Calculated properties

Crystal & Space group & System & Method & Result \\
\hline
trigonal ZrHf2C2Si & P3m1, trigonal & (0001) in-plane biaxial strain of -3.6% & PET-OMat-S (machine-learned potential) & volume 14.2 Å³/atom \\
CdZnTe2 & P-4m2 & +2.4% biaxial strain in the (110) plane, other dimensions held & PET-OMat-S (machine-learned potential) & energy relative to the unstrained cell 9.307 meV/atom; mean in-plane stress, positive in tension 1.794 GPa \\